DFT results

## Ti$_2$NiS$_4$ in Fd$\bar{3}$m, #227
DFT-r2SCAN results
real permittivity ε′ at 633 nm: -3.4
Im(ε) at 633 nm: 8.1

## GdPoI in Pmmn, #59
r²SCAN+rVV10 results
calculated energy gap: 1.36 eV

## Co$_7$Cr in P$\bar{6}$m2, #187
DFT-r2SCAN results
real permittivity ε′ at 633 nm: -6.8
Im(ε) at 633 nm: 43

## MgHF$_3$ in P2$_1$/m, #11
r²SCAN+rVV10 results
mean Mg Bader volume: 4.6 Å³
mean H Bader volume: 0.8 Å³
mean F Bader volume: 15.0 Å³

## Zn$_5$Pd$_4$Sr$_2$ in Fmmm, #69
DFT-r2SCAN results
bandwidth of hyperbolic dispersion: 0.00 eV
mean imaginary part of the interband dielectric function from 800 to 2500 nm: 39

## CrEuH$_5$ in Pnma, #62
DFT-r2SCAN results
μ$_{0M}$: 0.73 T
spin polarization P at the Fermi energy: 71 %

## VNaRb$_2$I$_6$ in C2/m, #12
r²SCAN+U+rVV10 shifted to the HSE06 gap results
calculated optical absorption onset relative to E$_g$: 0.10 eV
direct absorption edge (α = 10 μm⁻¹): 2.87 eV
linear absorption coefficient (direct transitions, 589 nm): 4.9 per μm
ideal solar cell efficiency for a 0.5 μm thick absorber with direct absorption only: 21.7 %

## C$_{17}$H$_{14}$S in P$\bar{1}$, #2
r²SCAN+rVV10 results
2p-projected electron count per C site in the occupied bands: 3.1
1s-projected electron count per H site in the occupied bands: 0.7
centroid of the occupied H 1s PDOS (E$_{VBM}$ = 0): -5.80 eV
3p-projected electron count per S site in the occupied bands: 3.9
centroid of the occupied S 3p PDOS (E$_{VBM}$ = 0): -3.76 eV

## MnPb$_2$O$_2$Cl$_2$ in C2/m, #12
r²SCAN+U+rVV10 results
E$_{hull}$: 0.0 meV per atom
D$_{calc}$: 6.64 g/cm3
formation energy E$_f$ calculated with spin–orbit coupling (SOC): -1.505 eV/atom

## C$_{18}$H$_{14}$F$_4$N$_2$O$_2$ in P$\bar{1}$, #2
DFT-HSE06 results
calculated smallest direct band-gap energy E$_g$,dir: 3.88 eV
calculated energy gap including spin-orbit interaction: 3.84 eV

## petedunnite (CaZnSi2O6) in C2/c
DFT-r2SCAN results
⟨q$_{Bader}$⟩(Ca): 1.64 e
⟨q$_{Bader}$⟩(Zn): 1.43 e
⟨q$_{Bader}$⟩(Si): 3.32 e
⟨q$_{Bader}$⟩(O): -1.62 e

## PaK$_2$S$_3$ in C2/m, #12
r²SCAN+rVV10 results
Pa-site μ$_{spin}$ magnitude (incl. SOC): 0.85 μ_B

## CrCe$_2$Na$_2$S$_6$ in C2/m, #12
DFT-r2SCAN results
enthalpy of formation: -1.70 eV/atom

## C$_6$H$_8$Cl$_2$N$_4$O$_8$ in P2$_1$/c, #14
DFT-HSE06 results
calculated smallest direct band-gap energy E$_g$,dir: 5.22 eV
calculated energy gap including spin-orbit interaction: 5.08 eV

## GaCu$_3$Ti$_4$ in R$\bar{3}$m, #166
DFT-r2SCAN results
enthalpy of formation: -0.19 eV/atom

## Ag$_6$YLa$_2$ in P6/mmm, #191
DFT-r2SCAN results
plasma energy ħω_p: 4.32 eV
root-mean-square Fermi velocity: 4.70 ×10⁵ m/s
ρ$_{0λ}$ product: 13.5 ×10⁻¹⁶ Ω m²
ħω_p,min: 3.51 eV
maximum plasma energy ħω_p: 4.67 eV
ρ$_{0λ}$ along the best axis: 12.2 ×10⁻¹⁶ Ω m²

## Ta$_2$CaLiO$_6$F in Imma, #74
DFT-r2SCAN results
mean Li Bader volume: 4.2 Å³
mean Ca Bader volume: 12.2 Å³
mean Ta Bader volume: 8.8 Å³
mean O Bader volume: 14.5 Å³
mean F Bader volume: 17.8 Å³

## MgBaRb$_2$Cl$_6$ in P2$_1$/c, #14
r²SCAN+rVV10 results
E$_{hull}$: 60 meV per atom
cohesive energy (E$_{coh}$): 3.82 eV/atom
D$_{calc}$: 2.98 g/cm3

## AlZn$_3$ in C2/m, #12
DFT-r2SCAN results
λ at the reflectance dip: 520 nm
reflectivity at the bottom of the spectral dip: 72 %

## Bi$_4$SrBa$_5$ in C2/m, #12
DFT-HSE06 results
calculated smallest direct band-gap energy E$_g$,dir: 0.09 eV
calculated energy gap including spin-orbit interaction: 0.00 eV

## RuY$_3$Ba in Pmma, #51
DFT-r2SCAN results
μ$_{0M}$: 0.040 T
spin polarization P at the Fermi energy: 30 %

## Cs2TcClF5 in I4mm
r²SCAN shifted to the HSE06 gap results
ordinary refractive index at 589 nm: 1.57
RI at 589 nm (along c): 1.64

## AlCr$_4$Ta in F$\bar{4}$3m, #216
DFT-r2SCAN results
density of electronic states at ε$_F$: 0.41 per eV per atom

## Zn$_8$Pd$_4$Y in I4/mmm, #139
DFT-r2SCAN results
electric field gradient V$_{zz}$ at Y: 5.44 ×10²¹ V/m²
asymmetry parameter of the electric field gradient at Y: 0.00
electric field gradient V$_{zz}$ at Pd: -6.39 ×10²¹ V/m²
asymmetry parameter of the electric field gradient at Pd: 0.34
absolute value of the nuclear quadrupole coupling constant of palladium: 102 MHz
highest-frequency Pd NQR line: 29.9 MHz